Calculated properties

With r2SCAN meta-GGA, we obtain for an O atom (neighbours Ga at 1.85 Å (which has 4 O), In at 2.16 Å (6 O), In at 2.24 Å (6 O), Zn at 2.30 Å (4 O); 2.74 Å from the defect) at interstitial H (charge 0; as H on metal; nearest metals Zn at 1.8 Å, In at 2.7 Å, In at 3.0 Å, Zn at 3.4 Å and Zn at 3.5 Å) in a-InGaZnO₄ at a low density of 5.24 g/cm³ (remark: a learned potential made the glass; this form is never the stable one in HSE06) an atomic s spin population ρs in the PAW sphere of 0.002 electrons and a spin-up minus spin-down p occupancy of the atom's PAW sphere of 0.059 electrons.

Calculations on adsorbed atomic O on the (0001) surface of Ru (P6₃/mmc) ((011̄9) vicinal slab, no reconstruction, alternating A/B steps, avg. terrace width 10.5 Å, coverage: 1 O per 8.1 Å of step, site: hcp at B step (close-packed, triangular microfacet), O-Ru bonds: 2 terrace + 1 step foot) with DFT (PBEsol) yield a height relative to the unrelaxed step edge of -0.94 angstrom, a signed horizontal distance from the ideal, unrelaxed step edge (downhill positive) of 2.45 angstrom and a d_min(O-Ru) of 1.98 angstrom.

Calculations on a Zn atom (bonded to 4 O; 3.84 Å from the defect) at interstitial H (charge -1; as H on metal; nearest metals Zn at 1.7 Å, In at 1.8 Å, In at 3.1 Å, Zn at 3.1 Å and In at 3.3 Å) in a-InZnO (In:Zn = 1:1) with LAK on r2SCAN geometries (remark: such values missed their lab check; a learned potential made the glass; usually not the lowest form at this charge; includes a lasting rearrangement of the glass) yield a ⁶⁷Zn quadrupolar coupling constant C_Q of 25.7 MHz.

With r2SCAN+rVV10//rev-vdW-DF2, we obtain for the reaction NiCp(NO)* → Ni(Cp)* + NO* on Si-terminated NiSi2(111) (remark: the same calculation in rev-vdW-DF2 missed its lab check) an activation energy from the adsorbed reactant of 0.51 eV and a transition-state energy relative to the gas-phase reactant of -1.33 eV.

Calculations on SiCl₂OCH₃* on Si-terminated NbSi₂(101̄2) with rev-vdW-DF2 (remark: this method missed its lab check) yield an E_f vs. CH₄(g), H₂O(g), SiH₄(g), HCl(g) and H₂(g) of -2.68 eV.

Calculations on gaseous CF3CFCF2OCFCF2 with ωB97M-V//ωB97X-D3(BJ) (remark: not checked against measurements) yield an EA_ad (rearranged anion structure) of 3.65 eV.

With r2SCAN on r2SCAN+rVV10 geometries, we obtain for the reaction Si-N + HCl → Si-Cl + H-N of one molecule with one Si-N bond in amorphous Si₄₀O₄₀N₁₈C₁₀H₁₄ cell representing SiOCN with 11 at.% H (avg. over 3 typical bond sites) (remark: barely checked against measurements; the glass is a bond-switching model; probably about 0.2 eV too low, to judge by coupled cluster on molecules; many such bonds gave no path; at some sites the attacked bond doesn't fully break) a ΔE‡ (relative to the separated gas molecule and glass) of 1.74 eV and a barrier height from the molecule's lowest-energy configuration adjacent to the bond of 1.46 eV.

Calculations on L21 Pd₂ScAl (orientation-averaged, single crystal, diffuse surface scattering (p = 0)) with r2SCAN + a Boltzmann size-effect model (remark: not checked against measurements; its bulk resistivity comes from a calculation that missed its lab check; the lattice has imaginary phonons at 295 K in one or more functionals) yield a resistivity of a 5 nm wide square wire at 295 K of 42.2 μΩ-cm, a resistivity of a 10 nm wide square wire at 295 K of 31.3 μΩ-cm, a resistivity of a 20 nm wide square wire at 295 K of 25.9 μΩ-cm and a resistivity of a 50 nm wide square wire at 295 K of 22.9 μΩ-cm.

Calculations on Cu (Fm3̄m) (tensile loading in the [111] direction, uniaxial stress state) with r2SCAN meta-GGA yield a smallest Christoffel matrix eigenvalue ρv² over all directions at 10% tensile strain of 3.9 GPa.

With G₀W₀@r2SCAN + r2SCAN relaxation energies, we obtain for Pd on Hf's site in monoclinic HfO2 (P21/c) (remark: less sure for a partly filled d or f shell; a charge may not be stable; the host's gap may be too narrow; not converged with the cell's size; not checked against measurements) a (0/-) CTL above the VBM of 2.44 eV and a (-/2-) CTL above the VBM of 2.60 eV.

With HISS, we obtain for B on Si's site in alpha-quartz SiO2 (P3221) (net spin 2 μB at charge +1 and 1 μB at charge 0, in a metastable form at charge 0) (remark: the same atoms are lower as another defect; this method missed its lab check) a (+/0) CTL above the VBM of 0.68 eV and a (+/0) CTL below the CBM of 8.30 eV.

Calculations on CF3COOH adsorbed on TiN(111), with a full layer of O in the places of the next N (coverage 1.08 per nm², reacted: split into C2O2F3 (on Ti) and H (on O), 1 O-H bond opened) with rev-vdW-DF2 (remark: not checked against measurements; an idealized termination; other products may be lower) yield a ΔE_ads, reactive, from the gas phase (exothermic < 0) of -1.07 eV.

With rev-vdW-DF2 on r2SCAN+rVV10 geometries, we obtain for the reaction Si-CH3 + H2O → Si-OH + CH4 of one molecule with one Si-CH3 bond in Si₃₆N₂₂C₂₈H₅₄ model of a-SiCN:H at 39 at% H (attack on Si bonded to 2 N and 2 C, cleaving one 1.85 Å bond to C that carries 3 H and 1 Si, at 108°, 110° and 114° to that bond, site chosen for low product energy) (remark: the same calculation in r2SCAN+rVV10 missed its lab check on reaction energies; the glass is a bond-switching model) a reaction energy (relative to the gas-phase molecule and pristine glass, by-product in the gas phase, negative if exothermic) of -1.67 eV.

With ωB97X-D3(BJ), we obtain for gaseous PdOCl⁺ (triplet, cation of: chlorooxopalladium) a distance between Pd and O of 1.777 angstrom, a distance between Pd and Cl of 2.331 angstrom and an angle subtended at Pd by Cl and O of 180 °.

Calculations on Si substituting for In next to N substituting for O in cubic In₂O₃ (charge +3, C1 symmetry, atom: the defect's Si, with 4 O and 1 N as neighbours) with r2SCAN meta-GGA yield a single-atom spring constant k_max along the stiffest direction with all other atoms clamped of 35.3 eV/Å², an on-site IFC (intermediate axis, other atoms fixed) of 34.9 eV/Å² and an on-site IFC (softest axis, other atoms fixed) of 15.8 eV/Å².

Calculations on the reaction CH2OH* → CHOH* + H* on Al/Co-terminated CoAl(110) with r2SCAN+rVV10//rev-vdW-DF2 (remark: not checked against measurements; the slab's lower magnetic state isn't used) yield a reaction energy at infinite separation of the adsorbed species of -0.28 eV.

Calculations on an O atom (bonded to 2 Ga and 1 Zn; 3.62 Å from the defect) at an O vacancy holding one H (charge -1; as H on metal; the missing O was bonded to 2 Ga and 2 Zn; nearest metals Zn at 1.9 Å, Ga at 2.1 Å, Ga at 2.1 Å, Zn at 2.2 Å and Zn at 3.2 Å) in amorphous Ga-Zn oxide (Ga:Zn = 1:1) with HSE06 on r2SCAN geometries (remark: such values missed their lab check; a learned potential made the glass; metals trap two of the electrons, and in HSE06 such forms are almost never as stable as charge +1) yield a ¹⁷O NMR quadrupolar coupling parameter C_Q of -5.18 MHz.

Calculations on the gas-phase dissociative electron attachment e⁻ + GeMe2F2 → GeMeF2⁻ + CH3 with ωB97M-V//ωB97X-D3(BJ) (remark: not checked against measurements) yield a thermodynamic threshold energy at 0 K of 0.96 eV.

Calculations on B on Si's site in HfSiO4 (I41/amd) (charge 0, spin 1/2, about Cs symmetry, nucleus: O with 1 B at 1.45 Å and 2 Hf at 2.14 to 2.22 Å, 2.5 Å from the atom with the most spin, mean of 2 alike) with PBEsol on HSE06 geometries yield a ¹⁷O isotropic hyperfine coupling constant of -3.21 MHz, an anisotropic ¹⁷O hyperfine coupling constant b (A∥ = a + 2b) of -16.3 MHz, a nuclear quadrupole coupling constant of ¹⁷O of -2.92 MHz and a Voronoi spin population of the atom of 0.105 electrons.

Calculations on an intermediate of the gas-phase protolysis Si(CH3)3(N(CH3)2) + HI → SiI(CH3)3 + HN(CH3)2 (singlet, whose only reacting bonds are the old Si-N and the new H-N) with r2SCAN-D4//ωB97X-D3(BJ) (remark: not checked against measurements) yield a 298 K enthalpy referenced to the isolated reactants of -75.7 kJ/mol.

With HSE06 hybrid DFT, we obtain for a vacancy of La next to a vacancy of O in hexagonal La2O3 (P-3m1) (in its lowest form at each charge) (remark: not checked against measurements) a formation energy change ΔE_form at the VBM for defect charge -1 and a -1.5% hydrostatic change in cell volume of 86 meV, a formation energy change ΔE_form at the VBM for defect charge -1 and a +1.5% hydrostatic change in cell volume of -119 meV, a ΔE_form (-2% biaxial strain, (001) plane, q = -1, EF at VBM) of -24 meV, a ΔE_form (+2% biaxial strain, (001) plane, q = -1, EF at VBM) of -317 meV, a formation energy at -1% strain under [100] uniaxial stress relative to the unstrained crystal, charge state -1, energetically most favourable orientation, Fermi level at the valence band maximum of -41 meV and a formation energy at +1% strain under [100] uniaxial stress relative to the unstrained crystal, charge state -1, energetically most favourable orientation, Fermi level at the valence band maximum of -40 meV.

With ωB97M-V with measured sublimation enthalpies and rev-vdW-DF2's formation energy of the solid, we obtain for the reaction Co(CO)3(NO)(g) + Si2H6(g) → CoSi2(s) + 3 CO(g) + 3 H2(g) + NO(g) (remark: this method missed its lab check) a heat of reaction at 298 K (ΔH) of -1.40 eV.

With r2SCAN+rVV10//rev-vdW-DF2, we obtain for the reaction Rh(C2H4)(Cp)* → Rh(C2H4)* + (Cp)* on Rh(111) (remark: the same calculation in rev-vdW-DF2 missed its lab check; DFT didn't follow the whole path; the slab's lower magnetic state isn't used) an activation energy from the adsorbed reactant of 0.09 eV.

Calculations on the gas-phase reaction SnH3(OEt) → SnH3(OH) + C2H4 with PBE0-D3(BJ) (remark: not checked against measurements) yield a 298 K reaction enthalpy of 67.3 kJ/mol and an entropy change of the reaction at 298 K and 1 bar of 157 J/(mol K).